ωB97M-V//ωB97X-D3(BJ) run on electron-impact dissociative attachment of IrO2I gas forming IrO2 and I⁻ (remark: not checked against measurements) finished: thermochemical threshold at 0 K = -0.58 eV